{"compound": "CaTbAl₄", "space_group": "R-3m", "system": "H interstitial defect (Hᵢ)", "method": "BEEF-vdW", "remark": "4f moments left out", "E_bind (single H interstitial) [eV]": -0.21, "ΔV on adding one H atom [Å3]": 2.9, "change in total magnetic moment of the cell on adding one H atom [Bohr magnetons]": 0.00}
{"compound": "BaIr₂Al₉", "space_group": "P6/mmm", "system": "H interstitial defect (Hᵢ)", "method": "DFT (r2SCAN)", "E_bind (single H interstitial) [eV]": 0.10, "ΔV on adding one H atom [Å3]": 3.0, "change in total magnetic moment of the cell on adding one H atom [Bohr magnetons]": 0.00}
{"compound": "YPd", "space_group": "Cmcm", "system": "interstitial H", "method": "DFT (LDA)", "E_bind (single H interstitial) [eV]": 0.57, "ΔV on adding one H atom [Å3]": 0.6, "change in total magnetic moment of the cell on adding one H atom [Bohr magnetons]": 0.00}
{"compound": "Zr₇Pd₁₃", "space_group": "P4/mmm", "system": "H interstitial defect (Hᵢ)", "method": "DFT (r2SCAN)", "E_bind (single H interstitial) [eV]": 0.14, "ΔV on adding one H atom [Å3]": 2.1, "change in total magnetic moment of the cell on adding one H atom [Bohr magnetons]": 0.00}
{"compound": "LuCuGa₃", "space_group": "Cmcm", "system": "H interstitial defect (Hᵢ)", "method": "DFT (r2SCAN)", "E_bind (single H interstitial) [eV]": -0.65, "ΔV on adding one H atom [Å3]": 3.6, "change in total magnetic moment of the cell on adding one H atom [Bohr magnetons]": 0.00}
{"compound": "La₂Ni₂In", "space_group": "Cmmm", "system": "H interstitial defect (Hᵢ)", "method": "DFT (r2SCAN)", "E_bind (single H interstitial) [eV]": 0.49, "ΔV on adding one H atom [Å3]": 2.7, "change in total magnetic moment of the cell on adding one H atom [Bohr magnetons]": 0.00}
{"compound": "SrCa2Ni9", "space_group": "R-3m", "system": "interstitial H", "method": "DFT (r2SCAN)", "E_bind (single H interstitial) [eV]": 0.45, "ΔV on adding one H atom [Å3]": 3.5, "change in total magnetic moment of the cell on adding one H atom [Bohr magnetons]": -0.33}
{"compound": "ZrGeSi", "space_group": "Cmcm", "system": "H interstitial defect (Hᵢ)", "method": "DFT (r2SCAN)", "E_bind (single H interstitial) [eV]": -1.01, "ΔV on adding one H atom [Å3]": 3.4, "change in total magnetic moment of the cell on adding one H atom [Bohr magnetons]": 0.00}
{"compound": "Y₃Ni₂In", "space_group": "Amm2", "system": "H interstitial defect (Hᵢ)", "method": "DFT-PBE", "E_bind (single H interstitial) [eV]": 0.85, "ΔV on adding one H atom [Å3]": 1.2, "change in total magnetic moment of the cell on adding one H atom [Bohr magnetons]": 0.00}
{"compound": "Er₂ScNi₂", "space_group": "R-3", "system": "H interstitial defect (Hᵢ)", "method": "DFT (r2SCAN)", "remark": "4f moments left out", "E_bind (single H interstitial) [eV]": 1.01, "ΔV on adding one H atom [Å3]": -2.1, "change in total magnetic moment of the cell on adding one H atom [Bohr magnetons]": 0.00}
{"compound": "Gd₃Pt₄", "space_group": "R-3", "system": "H interstitial defect (Hᵢ)", "method": "DFT (r2SCAN)", "E_bind (single H interstitial) [eV]": 0.03, "ΔV on adding one H atom [Å3]": 3.7, "change in total magnetic moment of the cell on adding one H atom [Bohr magnetons]": 0.28}
{"compound": "TcFeAl₄", "space_group": "F222", "system": "H interstitial defect (Hᵢ)", "method": "DFT (r2SCAN)", "E_bind (single H interstitial) [eV]": -0.23, "ΔV on adding one H atom [Å3]": 0.8, "change in total magnetic moment of the cell on adding one H atom [Bohr magnetons]": -1}
{"compound": "Tb₂Ir₃Si₅", "space_group": "Ibam", "system": "H interstitial defect (Hᵢ)", "method": "DFT (r2SCAN)", "remark": "4f moments left out", "E_bind (single H interstitial) [eV]": -0.43, "ΔV on adding one H atom [Å3]": 2.8, "change in total magnetic moment of the cell on adding one H atom [Bohr magnetons]": 0.00}
{"compound": "Mg3Pd13Sb2", "space_group": "I4/mmm", "system": "interstitial H", "method": "DFT (r2SCAN)", "E_bind (single H interstitial) [eV]": 0.17, "ΔV on adding one H atom [Å3]": 2.6, "change in total magnetic moment of the cell on adding one H atom [Bohr magnetons]": 0.00}
{"compound": "TbNiSi₃", "space_group": "Cmmm", "system": "H interstitial defect (Hᵢ)", "method": "DFT (r2SCAN)", "remark": "4f moments left out", "E_bind (single H interstitial) [eV]": -0.24, "ΔV on adding one H atom [Å3]": 0.8, "change in total magnetic moment of the cell on adding one H atom [Bohr magnetons]": 0.00}
{"compound": "LaPt₃", "space_group": "Pm-3m", "system": "H interstitial defect (Hᵢ)", "method": "DFT (r2SCAN)", "E_bind (single H interstitial) [eV]": 0.24, "ΔV on adding one H atom [Å3]": 4.4, "change in total magnetic moment of the cell on adding one H atom [Bohr magnetons]": 0.00}
{"compound": "DyHfGa₆", "space_group": "Fm-3m", "system": "H interstitial defect (Hᵢ)", "method": "BEEF-vdW", "remark": "4f moments left out", "E_bind (single H interstitial) [eV]": -1.00, "ΔV on adding one H atom [Å3]": 6.0, "change in total magnetic moment of the cell on adding one H atom [Bohr magnetons]": 0.00}
{"compound": "CaCu5-type SrCu₅", "space_group": "P6/mmm", "system": "H interstitial defect (Hᵢ)", "method": "DFT (r2SCAN)", "E_bind (single H interstitial) [eV]": 0.09, "ΔV on adding one H atom [Å3]": 2.7, "change in total magnetic moment of the cell on adding one H atom [Bohr magnetons]": 0.00}
{"compound": "Ta4WC5", "space_group": "I4/m", "system": "interstitial H", "method": "DFT (r2SCAN)", "E_bind (single H interstitial) [eV]": -1.62, "ΔV on adding one H atom [Å3]": 5.9, "change in total magnetic moment of the cell on adding one H atom [Bohr magnetons]": 0.00}
{"compound": "CoNi₂Al₃", "space_group": "P-3m1", "system": "H interstitial defect (Hᵢ)", "method": "DFT (r2SCAN)", "E_bind (single H interstitial) [eV]": -0.75, "ΔV on adding one H atom [Å3]": 2.8, "change in total magnetic moment of the cell on adding one H atom [Bohr magnetons]": 0.50}